* SrNaAs [F-43m]: HSE06 computed energy gap 1.99 eV
* AlYSi [P-62m]: r2SCAN (remark: doubtful) phonon-induced electrical resistivity parallel to the basal plane at 300 K 125.7 μΩ-cm, phonon-limited electrical resistivity ρ_c at 300 K 69.30 μΩ-cm, EPC constant λ 0.402, electronic mean free path ℓ at 300 K 5.941 nm